Computed values

[r2SCAN shifted to the HSE06 gap] EuIr2P2 (europium iridium phosphide) in P3221: theoretical absorption threshold measured from the band-gap energy = 0.01 eV, absorption threshold for vertical transitions at α = 10 μm⁻¹ = 0.78 eV, α_direct at λ = 589 nm = 54 per μm, ideal solar cell efficiency for a 0.5 μm thick absorber with direct absorption only = 23.4 %
[r2SCAN+rVV10] Sr3CaSb2S in Immm: heat of formation = -1.5 eV atom⁻¹
[r2SCAN shifted to the HSE06 gap] RbHoP4O12 in P21/c (remark: 4f levels left out): absorption threshold for vertical transitions at α = 1 μm⁻¹ = 8.33 eV, theoretical absorption threshold measured from the band-gap energy = 0.76 eV, absorption threshold for vertical transitions at α = 10 μm⁻¹ = 8.68 eV, α_direct at λ = 589 nm = 0.00 per μm, ideal solar cell efficiency for a 0.5 μm thick absorber with direct absorption only = 0.0 %
[r²SCAN] MgPuF5 in C2/c: m_e* (DOS) = 37 m0, effective density of states in the conduction band at 300 K = 5.7e+21 cm^-3, energy separation to the next conduction band of the same spin = 0.37 eV, m*_DOS,h = 48 m0, N_V (300 K) = 8.4e+21 cm^-3, E(VB) − E(VB−1) in the spin channel of the valence-band maximum = 0.09 eV
[GW (G0W0@r2SCAN)] Ca2Ge7O16 in P-4b2: theoretical minimum direct energy gap = 6.03 eV, quasiparticle weight at the valence band maximum = 0.79, quasiparticle residue at the bottom of the conduction band = 0.84, bandgap calculated with spin–orbit coupling (SOC) = 5.99 eV, theoretical minimum direct band gap with spin-orbit coupling = 6.03 eV; vs experimental value: optical gap 5.5 eV (powder, diffuse reflectance)
[r2SCAN+U] LaCrMoO6 (lanthanum chromium molybdenum oxide) in P-31c: onset of opposite-spin states below the top of the valence band = 1.39 eV, onset of opposite-spin states above the bottom of the conduction band = 0.19 eV
[r²SCAN] Ti-Mn-Au compound TiMnAu4 in P4/mmm: volume per atom = 17 Å^3/atom
[r²SCAN] La-Ni-Au compound La5Ni2Au2 in Cmce: ρλ along the worst axis = 29.5 ×10⁻¹⁶ Ω m²
[HSE] CaCeNb2O8 (calcium cerium niobium oxide) in I-4: theoretical band gap E_g = 3.2 eV
[r2SCAN+U shifted to the HSE06 gap] RbMgFeF6 in Imma: real part of the refractive index for E ∥ a at 589 nm = 1.45, b-axis refractive index at 589 nm = 1.44, index of refraction for c-polarized light (589 nm) = 1.45
[r²SCAN] TiNbAs in Pnma: volume-normalized absorption cross section of a small nanosphere in water (400–700 nm) = 13 μm²/μm³, volume-normalized absorption cross section of a small nanosphere in water (700–1350 nm) = 4.5 μm²/μm³
[r²SCAN] Gd2YN3 (gadolinium yttrium nitride) in P-3m1: B_0 = 163 GPa